Computed values

RuAl (Pm-3m, No. 221), Sn randomly substituted for Al, 12% of Al sites, equivalent to 6.1 per 100 total lattice sites / LDA on PBEsol geometries / density of states at the Fermi level: 0.77 states/(eV atom)